Within DFT (r2SCAN), interstitial H at the coincidence interface of tetragonal MoSi2(110) with N-terminated TiN(111) (one solute atom per 0.71 nm², matched at 4:9 surface cells, rotated by 0.1°, TiN strained by 0.9% and 0.6%) (remark: not checked against measurements; an idealized interface, with no sites tried inside the TiN; the fracture surfaces are metastable) is found to have a ΔEFS of an interstitial solute, bulk MoSi2 site to MoSi2 fracture surface (negative if bound) of -2.12 eV.